Relaxed structures from a DFT study of the etch step (*O)SiF3 + HF(g) + MeOH(g) → *OH + CH3OH(g) + SiF4(g) (HF breaking the last Si-O back bond, with MeOH as the proton's relay; once the site has reacted with 1 HF) on α-quartz SiO2(0001) with 9.7 geminal silanols per nm²

They can include metastable forms, forms that only their symmetry keeps from distorting, and reference structures, such as a clean host or a free molecule. Many lattices were held, and may come from another functional. Learned potentials proposed many of the starting structures, and made any amorphous part.

A slab (1 C, 4 F, 32 H, 83 O and 35 Si atoms), relaxed in r2SCAN+rVV10 with the first 56 atoms held:
155
Lattice="12.8783 0 0 -6.4392 11.153 0 0 0 27.5" pbc="T T F"
O 4.898 0.035 6
H 0.004 0.703 6.009
O 0.299 1.628 6
H 8.283 2.296 6.009
O 8.578 3.221 6
H 3.683 3.89 6.009
O 3.978 4.815 6
H -0.916 5.483 6.009
O -0.621 6.408 6
H 7.363 7.076 6.009
O 7.658 8.001 6
H 2.764 8.669 6.009
O 3.058 9.595 6
H -1.836 10.263 6.009
H 6.634 0.006 6.192
H 2.035 1.599 6.192
H 10.314 3.192 6.192
H 5.714 4.786 6.192
H 1.115 6.379 6.192
H -3.484 7.972 6.192
H 4.794 9.565 6.192
O 7.541 0.274 6.441
O 2.942 1.867 6.441
O -1.658 3.46 6.441
O 6.621 5.053 6.441
O 2.022 6.647 6.441
O -2.578 8.24 6.441
O 5.701 9.833 6.441
Si 4.106 0.968 7.098
Si -0.493 2.562 7.098
Si 7.786 4.155 7.098
Si 3.187 5.748 7.098
Si -1.413 7.341 7.098
Si 6.866 8.935 7.098
Si 2.267 10.528 7.098
O 9.677 0.513 7.697
O 5.077 2.107 7.697
O 0.478 3.7 7.697
O 8.757 5.293 7.697
O 4.157 6.887 7.697
O -0.442 8.48 7.697
O -5.042 10.073 7.697
O -0.869 1.538 8.291
O 7.41 3.131 8.291
O 2.81 4.724 8.291
O -1.789 6.317 8.291
O 6.49 7.911 8.291
O 1.891 9.504 8.291
O -2.709 11.097 8.291
Si 10.744 0.739 8.89
Si 6.144 2.333 8.89
Si 1.545 3.926 8.89
Si -3.054 5.519 8.89
Si 5.225 7.113 8.89
Si 0.625 8.706 8.89
Si -3.974 10.299 8.89
O 4.814 10.466 9.438
O 6.622 0.917 9.5
O 2.053 2.522 9.507
O 10.301 4.1 9.481
O 5.715 5.707 9.509
O 1.091 7.297 9.52
O -3.482 8.887 9.48
O 10.047 1.558 10.089
O 5.471 3.168 10.096
O 0.86 4.766 10.088
O 9.135 6.381 10.096
O 4.498 7.938 10.069
O -0.077 9.544 10.085
O -4.661 11.137 10.085
Si 4.448 9.443 10.63
Si 1.725 1.473 10.697
Si 9.988 3.057 10.676
Si 5.422 4.659 10.705
Si 0.831 6.247 10.725
Si -3.747 7.881 10.718
Si -0.148 11.032 10.694
O 2.962 9.737 11.188
O 4.824 0.115 11.327
O 0.238 1.709 11.277
O 8.511 3.275 11.283
O 3.955 4.844 11.349
O -0.606 6.438 11.434
O 7.729 8.231 11.45
O -1.795 3.272 11.839
O 1.976 6.466 11.849
O -2.573 8.091 11.805
O 5.506 9.637 11.82
O 7.367 0.078 11.893
O 2.802 1.653 11.899
O 6.536 4.875 11.863
Si -0.469 2.588 12.44
Si 2.308 10.57 12.404
Si 4.11 0.948 12.513
Si 7.849 4.158 12.465
Si 3.259 5.737 12.505
Si -1.344 7.36 12.54
Si 6.855 9.087 12.511
O 9.736 0.565 12.946
O 0.567 3.711 12.941
O 8.933 5.209 13.016
O 4.33 6.807 13.042
O -5.193 10.399 13.031
O 5.138 2.046 13.106
O -0.297 8.452 13.118
H -5.77 11.054 13.458
O -0.848 1.616 13.677
O 7.427 3.2 13.704
O 2.027 9.588 13.656
O 2.8 4.826 13.761
O -1.855 6.534 13.823
O 6.454 8.179 13.774
O -2.66 11.118 13.756
Si 10.743 0.785 14.207
Si 1.497 3.987 14.237
Si 6.136 2.451 14.307
Si -2.998 5.493 14.316
Si 5.274 7.218 14.3
Si 0.798 8.744 14.27
F -3.652 8.765 14.462
O -2.066 4.253 14.818
Si -3.445 10.271 14.846
O 4.951 10.619 14.83
O 1.93 2.567 14.854
O 6.096 6.009 14.985
O 1.478 7.467 14.977
H 6.631 0.24 15.058
H 10.412 3.419 15.136
H 1.058 6.583 15.122
H 4.528 9.777 15.089
O 6.701 1.218 15.218
H 5.712 5.129 15.192
H 8.965 1.64 15.258
O 9.929 1.718 15.291
O 5.418 3.491 15.333
H -0.308 4.754 15.256
O 0.653 4.955 15.256
H 8.021 6.178 15.349
H 3.373 7.797 15.316
O 4.318 8.039 15.346
O 0.141 9.784 15.356
O 8.961 6.006 15.533
F -4.69 10.922 15.535
H 2.336 2.474 15.729
H -0.727 9.611 15.749
H 4.647 3.184 15.856
F -2.413 10.163 16.071
H 6.09 1.185 16.841
F 3.648 2.381 16.953
H 4.463 1.832 17.34
O 5.596 1.265 17.693
H 6.484 3.113 18.13
C 6.354 2.122 18.572
H 7.326 1.667 18.769
H 5.793 2.201 19.501

A slab (1 C, 4 F, 32 H, 83 O and 35 Si atoms), relaxed in r2SCAN+rVV10 with the first 56 atoms held:
155
Lattice="12.8783 0 0 -6.4392 11.153 0 0 0 27.5" pbc="T T F"
O 4.898 0.035 6
H 0.004 0.703 6.009
O 0.299 1.628 6
H 8.283 2.296 6.009
O 8.578 3.221 6
H 3.683 3.89 6.009
O 3.978 4.815 6
H -0.916 5.483 6.009
O -0.621 6.408 6
H 7.363 7.076 6.009
O 7.658 8.001 6
H 2.764 8.669 6.009
O 3.058 9.595 6
H -1.836 10.263 6.009
H 6.634 0.006 6.192
H 2.035 1.599 6.192
H 10.314 3.192 6.192
H 5.714 4.786 6.192
H 1.115 6.379 6.192
H -3.484 7.972 6.192
H 4.794 9.565 6.192
O 7.541 0.274 6.441
O 2.942 1.867 6.441
O -1.658 3.46 6.441
O 6.621 5.053 6.441
O 2.022 6.647 6.441
O -2.578 8.24 6.441
O 5.701 9.833 6.441
Si 4.106 0.968 7.098
Si -0.493 2.562 7.098
Si 7.786 4.155 7.098
Si 3.187 5.748 7.098
Si -1.413 7.341 7.098
Si 6.866 8.935 7.098
Si 2.267 10.528 7.098
O 9.677 0.513 7.697
O 5.077 2.107 7.697
O 0.478 3.7 7.697
O 8.757 5.293 7.697
O 4.157 6.887 7.697
O -0.442 8.48 7.697
O -5.042 10.073 7.697
O -0.869 1.538 8.291
O 7.41 3.131 8.291
O 2.81 4.724 8.291
O -1.789 6.317 8.291
O 6.49 7.911 8.291
O 1.891 9.504 8.291
O -2.709 11.097 8.291
Si 10.744 0.739 8.89
Si 6.144 2.333 8.89
Si 1.545 3.926 8.89
Si -3.054 5.519 8.89
Si 5.225 7.113 8.89
Si 0.625 8.706 8.89
Si -3.974 10.299 8.89
O 4.822 10.467 9.436
O 6.613 0.915 9.503
O 2.06 2.535 9.543
O 10.294 4.102 9.492
O 5.719 5.706 9.498
O 1.081 7.285 9.489
O -3.478 8.884 9.469
O 4.468 7.932 10.049
O 10.056 1.566 10.094
O 5.473 3.173 10.095
O 0.849 4.77 10.086
O 9.135 6.381 10.094
O -0.055 9.536 10.097
O -4.661 11.142 10.078
Si 4.433 9.435 10.615
Si 1.743 1.463 10.724
Si 10.007 3.063 10.696
Si 5.43 4.665 10.698
Si 0.817 6.257 10.707
Si -3.761 7.885 10.708
Si -0.144 11.026 10.698
O 2.943 9.763 11.145
O 4.819 0.054 11.32
O 0.254 1.717 11.297
O 8.544 3.277 11.347
O 3.97 4.865 11.358
O -0.607 6.466 11.44
O 7.696 8.225 11.402
O -1.754 3.291 11.84
O 6.555 4.899 11.84
O 1.978 6.506 11.809
O -2.596 8.104 11.804
O 5.457 9.58 11.831
O 7.375 0.103 11.894
O 2.821 1.602 11.935
Si 2.327 10.595 12.377
Si 4.132 0.872 12.533
Si -0.438 2.598 12.456
Si 7.86 4.206 12.48
Si 3.274 5.816 12.465
Si -1.349 7.407 12.534
Si 6.86 9.105 12.482
O 9.777 0.575 12.922
O -5.22 10.446 12.891
O 5.202 2.007 13.009
O 0.631 3.692 12.97
O 8.937 5.267 13.025
O 4.343 6.9 12.975
O -0.288 8.497 13.094
O 2.058 9.603 13.625
O -0.842 1.688 13.732
O 7.389 3.303 13.75
H -5.556 10.84 13.709
O 2.809 4.964 13.763
O -1.844 6.59 13.832
O 6.494 8.206 13.777
O -2.547 11.085 13.812
Si 10.748 0.824 14.207
Si 6.103 2.475 14.245
Si 1.538 4.093 14.243
Si 0.806 8.799 14.241
Si -2.991 5.555 14.32
Si 5.276 7.271 14.255
F -3.654 9.059 14.666
O -2.061 4.307 14.815
O 6.026 6.005 14.934
O 4.948 10.681 14.882
H 6.69 0.291 15.027
O 2.292 2.859 14.988
O 1.452 7.524 14.988
H 10.413 3.467 15.114
H 5.581 5.159 15.123
H 1.015 6.652 15.126
H 4.537 9.818 15.088
O 6.774 1.282 15.178
H 8.931 1.701 15.182
H 4.233 3.199 15.211
H -0.354 4.79 15.179
O 0.609 4.986 15.245
Si -3.207 10.522 15.188
O 9.894 1.77 15.252
O 5.192 3.392 15.252
H 3.377 7.848 15.283
O 4.321 8.088 15.308
O 0.177 9.875 15.31
H 1.845 2.099 15.376
H 8.064 6.311 15.358
F -4.7 11.035 15.529
O 8.974 6.04 15.553
H -0.652 9.653 15.772
F 3.745 0.889 16.055
F -2.232 9.829 16.312
H 6.279 1.274 16.594
H 4.758 0.984 16.961
O 5.688 1.13 17.433
H 5.4 3.182 17.73
C 5.696 2.301 18.298
H 6.708 2.405 18.683
H 5.001 2.099 19.109

A slab (1 C, 4 F, 32 H, 83 O and 35 Si atoms), relaxed in r2SCAN+rVV10 with the first 56 atoms held:
155
Lattice="12.8783 0 0 -6.4392 11.153 0 0 0 27.5" pbc="T T F"
O 4.898 0.035 6
H 0.004 0.703 6.009
O 0.299 1.628 6
H 8.283 2.296 6.009
O 8.578 3.221 6
H 3.683 3.89 6.009
O 3.978 4.815 6
H -0.916 5.483 6.009
O -0.621 6.408 6
H 7.363 7.076 6.009
O 7.658 8.001 6
H 2.764 8.669 6.009
O 3.058 9.595 6
H -1.836 10.263 6.009
H 6.634 0.006 6.192
H 2.035 1.599 6.192
H 10.314 3.192 6.192
H 5.714 4.786 6.192
H 1.115 6.379 6.192
H -3.484 7.972 6.192
H 4.794 9.565 6.192
O 7.541 0.274 6.441
O 2.942 1.867 6.441
O -1.658 3.46 6.441
O 6.621 5.053 6.441
O 2.022 6.647 6.441
O -2.578 8.24 6.441
O 5.701 9.833 6.441
Si 4.106 0.968 7.098
Si -0.493 2.562 7.098
Si 7.786 4.155 7.098
Si 3.187 5.748 7.098
Si -1.413 7.341 7.098
Si 6.866 8.935 7.098
Si 2.267 10.528 7.098
O 9.677 0.513 7.697
O 5.077 2.107 7.697
O 0.478 3.7 7.697
O 8.757 5.293 7.697
O 4.157 6.887 7.697
O -0.442 8.48 7.697
O -5.042 10.073 7.697
O -0.869 1.538 8.291
O 7.41 3.131 8.291
O 2.81 4.724 8.291
O -1.789 6.317 8.291
O 6.49 7.911 8.291
O 1.891 9.504 8.291
O -2.709 11.097 8.291
Si 10.744 0.739 8.89
Si 6.144 2.333 8.89
Si 1.545 3.926 8.89
Si -3.054 5.519 8.89
Si 5.225 7.113 8.89
Si 0.625 8.706 8.89
Si -3.974 10.299 8.89
O 4.821 10.467 9.438
O 6.611 0.915 9.504
O 2.062 2.535 9.542
O 10.29 4.102 9.496
O 5.72 5.709 9.504
O 1.082 7.283 9.485
O -3.478 8.885 9.47
O 4.466 7.932 10.048
O 10.058 1.566 10.095
O 5.474 3.173 10.096
O 0.851 4.77 10.088
O 9.135 6.381 10.094
O -0.054 9.535 10.099
O -4.661 11.142 10.077
Si 4.432 9.434 10.616
Si 1.744 1.463 10.723
Si 10.007 3.062 10.7
Si 5.433 4.664 10.702
Si 0.82 6.259 10.705
Si -3.759 7.885 10.709
Si -0.145 11.025 10.699
O 2.942 9.76 11.149
O 4.818 0.051 11.323
O 0.255 1.721 11.295
O 8.545 3.269 11.357
O 3.973 4.863 11.364
O -0.6 6.469 11.442
O 7.699 8.224 11.406
O -1.753 3.293 11.843
O 6.557 4.893 11.846
O 1.985 6.514 11.802
O -2.592 8.101 11.801
O 5.456 9.577 11.832
O 7.374 0.103 11.894
O 2.822 1.603 11.934
Si 2.326 10.596 12.379
Si 4.127 0.867 12.536
Si -0.437 2.598 12.456
Si 7.858 4.195 12.492
Si 3.277 5.822 12.463
Si -1.347 7.407 12.536
Si 6.86 9.103 12.483
O 9.776 0.576 12.922
O -5.225 10.449 12.889
O 5.199 1.993 13.025
O 0.632 3.691 12.974
O 8.934 5.254 13.04
O 4.347 6.905 12.974
O -0.293 8.502 13.101
O 2.056 9.607 13.63
O -0.839 1.684 13.73
H -5.586 10.856 13.689
O 7.381 3.291 13.759
O 2.803 4.981 13.764
O -1.838 6.58 13.828
O 6.495 8.21 13.782
O -2.57 11.077 13.81
Si 10.746 0.827 14.206
Si 1.537 4.102 14.244
Si 0.802 8.806 14.247
Si 6.09 2.476 14.264
Si -2.988 5.555 14.329
Si 5.276 7.274 14.257
F -3.609 8.99 14.589
O -2.06 4.311 14.836
O 6.023 6.009 14.938
O 4.942 10.684 14.884
O 2.311 2.877 14.986
O 1.446 7.53 14.995
H 6.681 0.31 15.074
H 10.416 3.468 15.129
H 5.577 5.162 15.123
H 1.007 6.66 15.131
H 4.531 9.82 15.088
O 6.738 1.301 15.23
H 8.936 1.708 15.204
O 9.9 1.782 15.248
H 4.207 3.229 15.183
O 5.168 3.41 15.246
H -0.359 4.785 15.185
Si -3.233 10.455 15.156
O 0.605 4.983 15.253
H 3.374 7.851 15.283
O 4.319 8.091 15.309
O 0.176 9.882 15.319
H 1.88 2.122 15.4
H 8.074 6.333 15.359
F -4.736 10.896 15.526
O 8.982 6.061 15.558
H -0.654 9.655 15.777
F 3.654 0.849 16.056
F -2.251 9.793 16.289
H 6.18 1.308 16.663
H 4.642 0.955 16.932
O 5.551 1.14 17.458
H 5.178 3.183 17.723
C 5.434 2.309 18.319
H 6.391 2.442 18.819
H 4.658 2.084 19.047

A slab (1 C, 4 F, 32 H, 83 O and 35 Si atoms), relaxed in r2SCAN+rVV10 with the first 56 atoms held:
155
Lattice="12.8783 0 0 -6.4392 11.153 0 0 0 27.5" pbc="T T F"
O 4.898 0.035 6
H 0.004 0.703 6.009
O 0.299 1.628 6
H 8.283 2.296 6.009
O 8.578 3.221 6
H 3.683 3.89 6.009
O 3.978 4.815 6
H -0.916 5.483 6.009
O -0.621 6.408 6
H 7.363 7.076 6.009
O 7.658 8.001 6
H 2.764 8.669 6.009
O 3.058 9.595 6
H -1.836 10.263 6.009
H 6.634 0.006 6.192
H 2.035 1.599 6.192
H 10.314 3.192 6.192
H 5.714 4.786 6.192
H 1.115 6.379 6.192
H -3.484 7.972 6.192
H 4.794 9.565 6.192
O 7.541 0.274 6.441
O 2.942 1.867 6.441
O -1.658 3.46 6.441
O 6.621 5.053 6.441
O 2.022 6.647 6.441
O -2.578 8.24 6.441
O 5.701 9.833 6.441
Si 4.106 0.968 7.098
Si -0.493 2.562 7.098
Si 7.786 4.155 7.098
Si 3.187 5.748 7.098
Si -1.413 7.341 7.098
Si 6.866 8.935 7.098
Si 2.267 10.528 7.098
O 9.677 0.513 7.697
O 5.077 2.107 7.697
O 0.478 3.7 7.697
O 8.757 5.293 7.697
O 4.157 6.887 7.697
O -0.442 8.48 7.697
O -5.042 10.073 7.697
O -0.869 1.538 8.291
O 7.41 3.131 8.291
O 2.81 4.724 8.291
O -1.789 6.317 8.291
O 6.49 7.911 8.291
O 1.891 9.504 8.291
O -2.709 11.097 8.291
Si 10.744 0.739 8.89
Si 6.144 2.333 8.89
Si 1.545 3.926 8.89
Si -3.054 5.519 8.89
Si 5.225 7.113 8.89
Si 0.625 8.706 8.89
Si -3.974 10.299 8.89
O 1.088 7.266 9.441
O -3.477 8.875 9.429
O 6.63 0.912 9.484
O 2.043 2.511 9.503
O 10.253 4.095 9.501
O 5.716 5.719 9.549
O 4.83 10.489 9.483
O 10.047 1.57 10.094
O 5.473 3.171 10.096
O 0.871 4.747 10.096
O 9.135 6.385 10.098
O 4.524 7.963 10.074
O -0.027 9.524 10.109
O -4.689 11.115 10.084
Si 1.704 1.459 10.687
Si 9.977 3.061 10.711
Si 5.426 4.651 10.732
Si 0.839 6.25 10.669
Si -3.684 7.897 10.692
Si 4.514 9.453 10.682
Si -0.139 11.026 10.679
O 4.8 0.045 11.228
O 0.22 1.719 11.276
O 3.046 9.749 11.287
O 8.534 3.245 11.416
O 3.96 4.848 11.382
O -0.58 6.408 11.391
O 7.845 8.305 11.489
O -2.443 8.121 11.674
O -1.766 3.323 11.831
O 1.994 6.537 11.757
O 5.62 9.627 11.847
O 7.39 0.1 11.866
O 2.764 1.569 11.899
O 6.523 4.817 11.919
Si -0.445 2.634 12.429
Si 2.324 10.621 12.433
Si 4.024 0.726 12.478
Si 3.253 5.833 12.454
Si -1.3 7.354 12.487
Si 7.795 4.081 12.593
Si 6.913 9.003 12.593
O 0.63 3.719 12.94
O 9.752 0.631 12.975
O 4.294 6.93 12.971
O 5.066 1.828 13.061
O -0.233 8.408 13.087
O 8.817 5.127 13.248
O -5.319 10.318 13.436
O -2.806 10.817 13.583
O -0.841 1.748 13.722
O -1.844 6.463 13.699
O 1.995 9.702 13.72
O 7.274 3.072 13.778
O 2.754 5.031 13.767
O 6.49 7.988 13.751
F -3.632 8.558 13.96
H -6.076 10.66 13.978
Si 10.781 0.856 14.213
Si 1.49 4.148 14.235
Si 5.899 2.401 14.291
Si 5.188 7.221 14.3
Si 0.753 8.838 14.287
Si -2.99 5.563 14.397
Si -3.803 10.014 14.705
O 5.092 10.698 14.762
H 1.962 1.998 15.029
O 2.235 2.933 15.017
H 3.995 3.314 14.998
O -2.09 4.323 14.964
H 4.685 9.838 15.038
O 4.962 3.448 15.118
H 5.323 5.069 15.135
O 5.731 5.956 15.103
O 1.46 7.618 15.077
H 6.425 0.282 15.235
H -0.386 4.822 15.238
O 0.572 5.048 15.231
H 1.035 6.742 15.209
O 4.314 8.241 15.246
H 9.008 1.714 15.285
H 10.413 3.479 15.274
H 3.363 8.03 15.3
O -0.04 9.867 15.28
F 2.288 0.418 15.447
O 6.242 1.258 15.433
O 9.97 1.706 15.362
H 8.639 7.052 15.496
H -0.995 9.696 15.463
O 9.16 6.254 15.65
F -4.928 9.4 15.733
F -2.548 9.781 15.794
H 5.128 1.173 16.348
H 3.504 0.718 16.452
O 4.29 1.042 16.987
H 3.298 2.867 17.262
C 3.968 2.206 17.809
H 4.908 2.705 18.027
H 3.506 1.83 18.718

A slab (1 C, 4 F, 32 H, 83 O and 35 Si atoms), relaxed in r2SCAN+rVV10 with the first 56 atoms held:
155
Lattice="12.8783 0 0 -6.4392 11.153 0 0 0 27.5" pbc="T T F"
O 4.898 0.035 6
H 0.004 0.703 6.009
O 0.299 1.628 6
H 8.283 2.296 6.009
O 8.578 3.221 6
H 3.683 3.89 6.009
O 3.978 4.815 6
H -0.916 5.483 6.009
O -0.621 6.408 6
H 7.363 7.076 6.009
O 7.658 8.001 6
H 2.764 8.669 6.009
O 3.058 9.595 6
H -1.836 10.263 6.009
H 6.634 0.006 6.192
H 2.035 1.599 6.192
H 10.314 3.192 6.192
H 5.714 4.786 6.192
H 1.115 6.379 6.192
H -3.484 7.972 6.192
H 4.794 9.565 6.192
O 7.541 0.274 6.441
O 2.942 1.867 6.441
O -1.658 3.46 6.441
O 6.621 5.053 6.441
O 2.022 6.647 6.441
O -2.578 8.24 6.441
O 5.701 9.833 6.441
Si 4.106 0.968 7.098
Si -0.493 2.562 7.098
Si 7.786 4.155 7.098
Si 3.187 5.748 7.098
Si -1.413 7.341 7.098
Si 6.866 8.935 7.098
Si 2.267 10.528 7.098
O 9.677 0.513 7.697
O 5.077 2.107 7.697
O 0.478 3.7 7.697
O 8.757 5.293 7.697
O 4.157 6.887 7.697
O -0.442 8.48 7.697
O -5.042 10.073 7.697
O -0.869 1.538 8.291
O 7.41 3.131 8.291
O 2.81 4.724 8.291
O -1.789 6.317 8.291
O 6.49 7.911 8.291
O 1.891 9.504 8.291
O -2.709 11.097 8.291
Si 10.744 0.739 8.89
Si 6.144 2.333 8.89
Si 1.545 3.926 8.89
Si -3.054 5.519 8.89
Si 5.225 7.113 8.89
Si 0.625 8.706 8.89
Si -3.974 10.299 8.89
O -3.503 8.867 9.447
O 6.576 0.903 9.495
O 2.029 2.501 9.468
O 10.31 4.095 9.45
O 5.708 5.705 9.503
O 1.123 7.288 9.484
O 4.805 10.491 9.521
O 10.045 1.583 10.08
O 5.493 3.179 10.104
O 0.873 4.751 10.096
O 9.142 6.36 10.103
O 4.517 7.947 10.078
O -0.056 9.529 10.097
O -4.642 11.124 10.111
Si 1.762 1.479 10.69
Si 10.018 3.083 10.672
Si 5.446 4.667 10.714
Si 0.847 6.248 10.691
Si -3.697 7.867 10.696
Si 4.488 9.431 10.702
Si -0.145 11.02 10.706
O 0.295 1.698 11.341
O 8.58 3.35 11.345
O 3.029 9.686 11.341
O 4.833 0.015 11.377
O 3.988 4.847 11.388
O -0.589 6.446 11.373
O 7.807 8.178 11.488
O -2.494 8.111 11.722
O 7.435 0.123 11.828
O 2.891 1.716 11.817
O -1.713 3.332 11.78
O 6.57 4.931 11.85
O 1.972 6.45 11.836
O 5.605 9.556 11.868
Si -0.423 2.644 12.436
Si 4.104 0.903 12.529
Si 7.882 4.244 12.499
Si 3.26 5.762 12.501
Si -1.278 7.399 12.483
Si 2.334 10.636 12.451
Si 6.879 8.879 12.583
O 9.818 0.622 12.917
O 5.232 1.958 13.037
O 0.641 3.738 12.959
O -0.201 8.48 13.014
O 8.91 5.335 13.083
O 4.272 6.866 13.054
O -5.245 10.16 13.361
O -0.855 1.81 13.746
O 7.417 3.31 13.729
O -1.738 6.524 13.748
O 3.535 0.104 13.772
O 2.829 4.876 13.801
O 6.489 7.876 13.772
O 1.952 9.796 13.78
H -5.977 10.634 13.83
Si 10.781 0.877 14.207
F -3.061 8.909 14.202
Si 6.185 2.411 14.258
Si 1.485 4.119 14.274
Si -2.974 5.659 14.34
Si 0.716 8.881 14.282
Si 5.143 7.214 14.382
O 5.129 10.73 14.73
H 4.358 3.524 14.824
Si -3.844 10.241 14.757
H 1.711 1.919 14.911
O -2.182 4.36 14.926
O 1.457 7.648 15.025
H 4.707 9.875 15.006
O 6.937 1.258 15.101
O 2.052 2.826 15.108
H 6.593 0.344 15.228
O 5.223 3.341 15.219
H 10.27 3.524 15.194
H -0.364 4.87 15.244
O 0.597 5.072 15.248
H 1.026 6.785 15.197
O 4.305 8.338 15.231
F 1.628 0.402 15.261
H 8.94 1.536 15.311
O 9.904 1.691 15.319
H 5.587 5.076 15.25
H 3.354 8.138 15.315
O -0.144 9.821 15.308
O 5.476 6.031 15.392
H -4.163 7.243 15.433
H -1.093 9.67 15.432
O 9.124 6.374 15.548
F -4.792 9.268 15.695
F -2.759 10.528 16.082
H 2.939 2.233 16.284
H 3.54 0.729 16.603
O 3.328 1.647 17.02
H 1.443 0.942 17.612
C 2.3 1.453 18.05
H 2.039 2.442 18.415
H 2.761 0.858 18.833

A slab (1 C, 4 F, 32 H, 83 O and 35 Si atoms), relaxed in r2SCAN+rVV10 with the first 56 atoms held:
155
Lattice="12.8783 0 0 -6.4392 11.153 0 0 0 27.5" pbc="T T F"
O 4.898 0.035 6
H 0.004 0.703 6.009
O 0.299 1.628 6
H 8.283 2.296 6.009
O 8.578 3.221 6
H 3.683 3.89 6.009
O 3.978 4.815 6
H -0.916 5.483 6.009
O -0.621 6.408 6
H 7.363 7.076 6.009
O 7.658 8.001 6
H 2.764 8.669 6.009
O 3.058 9.595 6
H -1.836 10.263 6.009
H 6.634 0.006 6.192
H 2.035 1.599 6.192
H 10.314 3.192 6.192
H 5.714 4.786 6.192
H 1.115 6.379 6.192
H -3.484 7.972 6.192
H 4.794 9.565 6.192
O 7.541 0.274 6.441
O 2.942 1.867 6.441
O -1.658 3.46 6.441
O 6.621 5.053 6.441
O 2.022 6.647 6.441
O -2.578 8.24 6.441
O 5.701 9.833 6.441
Si 4.106 0.968 7.098
Si -0.493 2.562 7.098
Si 7.786 4.155 7.098
Si 3.187 5.748 7.098
Si -1.413 7.341 7.098
Si 6.866 8.935 7.098
Si 2.267 10.528 7.098
O 9.677 0.513 7.697
O 5.077 2.107 7.697
O 0.478 3.7 7.697
O 8.757 5.293 7.697
O 4.157 6.887 7.697
O -0.442 8.48 7.697
O -5.042 10.073 7.697
O -0.869 1.538 8.291
O 7.41 3.131 8.291
O 2.81 4.724 8.291
O -1.789 6.317 8.291
O 6.49 7.911 8.291
O 1.891 9.504 8.291
O -2.709 11.097 8.291
Si 10.744 0.739 8.89
Si 6.144 2.333 8.89
Si 1.545 3.926 8.89
Si -3.054 5.519 8.89
Si 5.225 7.113 8.89
Si 0.625 8.706 8.89
Si -3.974 10.299 8.89
O -3.473 8.871 9.425
O 6.578 0.906 9.506
O 2.047 2.513 9.502
O 10.31 4.1 9.457
O 5.708 5.699 9.487
O 1.092 7.28 9.483
O 4.799 10.489 9.519
O 10.04 1.583 10.078
O 5.489 3.174 10.105
O 0.854 4.745 10.085
O 9.137 6.378 10.097
O 4.529 7.946 10.085
O -0.051 9.532 10.098
O -4.639 11.122 10.111
Si 1.763 1.47 10.704
Si 10.02 3.08 10.675
Si 5.438 4.669 10.703
Si 0.829 6.236 10.69
Si -3.674 7.889 10.687
Si 4.488 9.432 10.705
Si -0.121 11.017 10.716
O 0.294 1.681 11.344
O 8.578 3.35 11.341
O 3.029 9.674 11.349
O 4.861 0.016 11.409
O 3.978 4.85 11.363
O -0.599 6.4 11.402
O 7.847 8.299 11.468
O -2.453 8.119 11.692
O 7.453 0.116 11.84
O -1.71 3.316 11.781
O 6.568 4.94 11.832
O 1.967 6.458 11.807
O 2.881 1.643 11.866
O 5.606 9.584 11.869
Si -0.412 2.643 12.439
Si 4.165 0.937 12.539
Si 7.888 4.273 12.479
Si 3.244 5.76 12.481
Si -1.272 7.388 12.49
Si 2.34 10.612 12.475
Si 6.875 8.898 12.582
O 9.833 0.591 12.937
O 0.658 3.735 12.933
O 8.929 5.372 13.027
O 4.242 6.884 13.02
O -0.187 8.465 13.013
O 5.251 2.006 13.069
O -5.425 10.17 13.561
O -0.844 1.806 13.75
O 7.446 3.368 13.738
O 6.5 7.791 13.671
O 2.829 4.889 13.775
O -1.775 6.584 13.788
O 1.956 9.766 13.797
O 3.692 0.079 13.871
F -3.613 8.721 13.935
H 6.627 10.577 13.99
Si 10.792 0.883 14.218
Si 6.244 2.445 14.28
Si 1.553 4.031 14.252
Si -2.973 5.625 14.315
Si 5.152 7.178 14.328
Si 0.732 8.831 14.296
H 3.897 0.577 14.7
O 5.164 10.737 14.746
O -2.134 4.321 14.816
O 2.27 2.738 14.924
O 7.06 1.239 14.988
O 1.487 7.578 14.99
Si -4.223 9.81 14.962
H 4.757 9.864 15.01
H 1.805 1.934 15.195
H 4.37 3.154 15.246
H 10.31 3.524 15.17
H -0.313 4.746 15.234
H 5.454 5.019 15.203
H 1.069 6.716 15.187
O 4.368 8.335 15.193
H 6.619 0.434 15.318
H 8.948 1.521 15.307
O 9.913 1.672 15.336
O 5.317 3.373 15.258
O 0.65 4.919 15.28
O 5.54 5.99 15.305
H 3.418 8.147 15.301
O -0.147 9.729 15.341
H 8.371 6.835 15.461
H -1.073 9.481 15.486
F 1.778 0.113 15.553
O 9.086 6.198 15.573
F 7.656 8.895 15.818
F -2.903 9.68 15.958
O 4.457 0.935 16.408
H 4.215 0.012 16.574
H 4.286 2.719 17.403
H 2.858 1.659 17.549
C 3.951 1.69 17.52
H 4.354 1.295 18.456
